Computed values

formula & system & method & remark & result \\
\hline
reaction Al(CH3CH(CH2)CH3)Cl* → AlCl* + CH3CH(CH2)CH3* on Al/Cu-terminated η2-CuAl(001) (axes b < c < a) & - & rev-vdW-DF2 & the saddle has no imaginary mode on a rigid slab & Al-C distance in the transition state (breaking bond) 3.33 Å; net Bader charge on the adsorbate in the transition state -0.95 e; zero-point correction to the forward barrier -0.04 eV \\
the reaction Al(CH3CH(CH2)CH3)3* → Al(CH3CH(CH2)CH3)2* + CH3CH(CH2)CH3* on Al-terminated RuAl(100) precovered with 1.9 CH3CH(CH2)CH3 per nm² & 1.61 nm² cell & rev-vdW-DF2 & - & Al-C distance in the transition state (breaking bond) 3.68 Å; magnitude of the transition state's imaginary frequency (rigid slab) 146 cm-1; net Bader charge on the adsorbate in the transition state -0.43 e; zero-point correction to the forward barrier -0.04 eV \\